Simulation summary

trisilylamine adsorbed on a free monolayer of MoS2, coverage 0.72 per nm², intact | r2SCAN+rVV10 | minimum non-bonding separation of adsorbate Si from surface S: 3.91 Å